| Formula | Space group | Theory | Volume [Å³/atom] |
|---|---|---|---|
| K3NpSn2Se6 | C2/m | r²SCAN+rVV10 | 29.3 |